Relaxed structures from a DFT study of C on O's site in a stack of amorphous HfO2 between TiN(001) electrodes

They can include metastable forms and reference structures, such as a clean host or a free molecule. Learned potentials proposed many of the starting structures, and made any amorphous part.

A periodic cell (CHf53N65O105Ti65), relaxed in r2SCAN:
289
Lattice="10.79 0 0 0 10.79 0 -0.3902 -0.1193 27.2244" pbc="T T T"
Ti 2.406 0.707 0.049
Ti 5.701 5.708 0.031
N 1.153 6.927 0.034
N 9.43 8.635 0
N 0.326 0.303 0.064
N 4.484 1.148 0.053
Ti 6.54 1.663 0.069
N 8.632 1.98 0.068
Ti 10.697 2.301 0.088
Ti 8.168 4.056 0.066
Ti 1.624 4.911 0.059
N 7.779 6.14 0.056
Ti 9.859 6.545 0.083
Ti 3.242 7.329 0.052
Ti 7.326 8.127 0.068
Ti 0.752 9.023 0.103
Ti 4.878 9.869 0.075
Ti 9.075 10.763 0.115
N 2.404 0.727 2.132
Ti 4.478 1.141 2.13
N 6.549 1.567 2.138
N 10.707 2.384 2.133
Ti 2.001 2.793 2.105
N 4.059 3.22 2.092
Ti 6.124 3.624 2.091
N 8.205 4.052 2.129
Ti 10.298 4.47 2.084
N 1.577 4.866 2.12
Ti 3.627 5.295 2.09
N 5.713 5.706 2.095
N 9.869 6.535 2.15
Ti 1.156 6.929 2.149
N 3.232 7.359 2.116
Ti 5.312 7.783 2.136
N 7.375 8.201 2.122
Ti 9.452 8.599 2.08
Ti 2.822 9.437 2.06
N 4.886 9.859 2.139
Ti 6.947 10.295 2.071
Ti 0.331 0.324 2.164
Ti 8.631 1.982 2.158
Ti 7.793 6.127 2.152
N 0.746 9.024 2.156
N 9.043 10.696 2.15
N 4.476 1.144 4.249
Ti 10.698 2.385 4.245
N 1.985 2.802 4.229
Ti 4.06 3.229 4.228
N 6.13 3.633 4.212
Ti 8.207 4.047 4.218
Ti 1.578 4.871 4.223
N 3.642 5.29 4.231
Ti 5.705 5.707 4.222
N 7.796 6.125 4.244
N 1.157 6.951 4.24
Ti 3.228 7.374 4.23
N 5.309 7.785 4.221
Ti 7.391 8.211 4.238
N 9.458 8.613 4.244
Ti 0.741 9.036 4.243
N 2.823 9.444 4.239
Ti 4.894 9.853 4.247
N 6.967 10.271 4.24
N 0.329 0.31 4.261
Ti 2.405 0.717 4.258
Ti 6.556 1.545 4.254
N 8.626 1.967 4.259
N 10.287 4.462 4.263
Ti 9.874 6.541 4.276
Ti 9.041 10.676 4.269
N 6.549 1.547 6.348
Ti 1.969 2.809 6.348
N 4.046 3.216 6.331
Ti 6.118 3.611 6.31
N 8.211 4.041 6.294
N 5.713 5.707 6.317
Ti 7.806 6.126 6.337
Ti 1.136 6.94 6.321
N 3.233 7.367 6.32
Ti 5.332 7.797 6.304
N 0.746 9.033 6.35
Ti 0.336 0.332 6.361
N 2.4 0.745 6.36
Ti 4.472 1.156 6.384
Ti 8.617 1.96 6.361
N 10.693 2.39 6.383
Ti 10.292 4.465 6.387
N 1.559 4.874 6.392
Ti 3.623 5.273 6.391
N 9.876 6.531 6.373
N 7.401 8.197 6.358
Ti 9.481 8.598 6.386
Ti 2.823 9.456 6.411
N 4.898 9.863 6.352
Ti 6.966 10.266 6.392
N 9.047 10.68 6.388
Ti 8.071 3.984 8.295
Ti 3.235 7.341 8.296
Ti 2.374 0.772 8.415
Ti 6.562 1.514 8.421
N 1.97 2.823 8.447
Ti 4.061 3.289 8.398
N 6.123 3.621 8.407
Ti 5.731 5.754 8.392
Ti 9.975 6.587 8.446
N 1.185 6.973 8.424
N 5.32 7.793 8.416
Ti 7.39 8.208 8.441
Ti 0.745 9.029 8.401
Ti 4.957 9.803 8.403
N 0.347 0.309 8.527
N 8.589 1.934 8.547
Ti -0.039 2.358 8.487
N 3.648 5.335 8.545
N 7.793 6.128 8.472
N 9.505 8.612 8.55
N 2.855 9.419 8.54
Ti 9.047 10.656 8.471
N 4.463 1.172 8.555
Ti 1.557 4.882 8.568
N 6.976 10.233 8.591
N 10.17 4.436 8.838
C 9.231 4.257 9.928
O 5.812 5.712 10.417
O 10.629 2.215 10.466
O 7.662 8.124 10.494
O 0.792 9.221 10.533
O 2.485 0.576 10.624
O 6.582 1.327 10.575
O 4.086 3.348 10.586
O 1.728 5.194 10.598
O 9.93 6.615 10.584
O 4.835 10.063 10.634
Hf 4.506 1.435 10.726
Hf 3.842 5.349 10.74
Hf 7.837 5.81 10.662
Hf 2.886 9.262 10.664
O 9.068 10.657 10.651
Hf 8.583 2.36 10.884
O 3.461 7.395 11.139
Hf 0.412 0.517 11.226
Hf 9.706 8.543 11.188
Hf 6.826 9.94 11.246
O 7.493 3.734 11.986
Hf 0.557 5.652 12.149
O 5.71 8.517 12.55
O 8.321 9.125 12.647
O 7.821 6.295 12.697
O 1.302 1.367 12.826
O 4.175 1.675 12.785
O 9.556 1.697 12.751
O 4.229 5.438 12.816
O 10.486 7.462 12.799
O 2.647 9.311 12.823
O -0.117 9.973 12.804
O 6.917 0.325 12.977
O 10.062 4.431 13.048
O 1.91 4.02 13.077
Hf 3.976 7.524 13.268
O 1.866 6.629 13.519
Hf 3.808 3.632 13.724
Hf 7.897 4.575 13.72
Hf 8.959 0.009 13.777
Hf 2.816 0.462 13.778
Hf 7.184 7.869 13.813
Hf 0.409 2.886 13.953
Hf 0.801 8.5 14.145
O 5.474 7.184 14.667
Hf 6.09 0.684 14.83
O 4.419 10.255 14.757
O 2.445 2.22 14.863
O 6.261 4.67 14.876
O 7.38 9.475 15.042
O 8 1.323 15.095
O 5.001 2.333 15.16
O 2.925 7.899 15.18
O 1.745 10.172 15.183
O 8.926 3.905 15.347
O 9.932 9.601 15.269
O -0.128 1.545 15.448
O 8.129 6.542 15.366
O 0.588 4.618 15.471
O 3.467 4.558 15.506
Hf 2.03 5.989 15.597
O 0.271 7.169 15.792
Hf 6.177 6.096 16.284
Hf 9.734 5.511 16.401
Hf 3.732 9.377 16.467
Hf 8.999 2.322 16.622
Hf 3.546 2.607 16.629
Hf 0.376 10.646 16.631
O 6.242 -0.025 16.785
Hf 8.027 9.598 16.975
O 3.287 0.661 17.085
O 4.801 7.731 17.105
O 9.297 0.438 17.352
O 7.357 2.421 17.695
O 10.178 3.643 17.694
O 7.646 5.258 17.672
O 2.088 6.373 17.676
O 1.958 9.29 17.712
O 5 5.144 17.766
O 7.271 7.884 17.897
O 2.358 3.594 17.99
O 10.112 9.122 17.981
O 1.002 1.095 18.116
O 4.936 2.492 18.067
O 10.037 6.412 18.268
Hf 0.78 7.743 18.522
O 4.479 9.857 18.485
Hf 5.964 0.818 18.709
Hf 6.386 3.852 18.7
Hf 3.285 5.228 18.94
O 7.596 10.423 18.89
Hf 5.392 8.079 19.032
Hf 2.667 0.101 19.053
Hf 0.672 2.883 19.111
Hf 8.3 6.519 19.399
Hf 9.527 10.389 19.624
O 9.737 1.602 19.794
O 3.792 7.037 19.926
O 6.825 2.119 20.105
O 6.366 6.609 20.086
O 0.717 10.044 20.103
O 4.433 0.996 20.203
O 4.693 4.219 20.226
O 7.634 4.542 20.224
O 8.663 8.47 20.205
O 1.955 1.639 20.413
O 2.068 4.372 20.403
O 1.141 7.094 20.387
O 10.347 3.823 20.55
O 5.954 9.331 20.604
O 3.055 9.639 20.763
Hf 8.538 2.812 20.875
O 9.359 6.246 21.199
Hf 3.432 2.846 21.482
Hf 0.441 5.364 21.503
Hf 5.742 5.368 21.685
Hf 1.512 -0.017 21.84
Hf 2.787 7.639 21.759
Hf 7.653 9.056 21.843
Hf 4.718 10.433 21.81
O 9.075 10.613 21.795
O 3.293 0.958 22.556
O 6.653 7.234 22.642
O 4.971 3.506 22.698
O 4.165 6.17 22.663
O 8.423 2.365 22.783
O 1.716 6.237 22.826
O 4.267 8.664 22.783
O 2.219 3.543 22.948
O 1.708 9.114 22.922
O 7.093 4.772 23.005
O 6.441 10.374 22.955
O 0.544 1.214 23.05
O 10.079 4.801 23.118
Hf 8.547 6.194 23.067
O 8.99 8.201 23.11
Hf 9.44 0.989 23.599
Hf 2.956 5.231 24.3
Hf 5.171 7.554 24.304
Hf 5.939 3.591 24.602
Hf 1.727 2.382 24.665
O 5.127 5.552 24.986
O 3.085 7.252 24.992
Hf 2.326 9.272 24.97
O 8.567 10.516 24.959
O 6.117 1.613 25.07
O 10.356 2.299 25.064
O 3.613 3.304 25.097
Hf 9.849 4.318 25.112
O 9.259 6.386 25.059
O 6.942 8.274 25.119
Hf 9.21 8.469 25.123
O 4.547 9.538 25.129
Hf 6.4 10.445 25.068
O 2.131 0.501 25.166
O 7.862 3.893 25.242
O 1.199 4.557 25.154
O 0.342 8.93 25.218
N 1.609 2.634 27.073
N 5.732 3.555 27.066
N 2.436 9.292 27.136
Ti 3.681 3.09 27.208
N 9.905 4.329 27.217
N 3.246 5.178 27.18
N 4.924 7.652 27.203
N 6.569 10.205 27.181
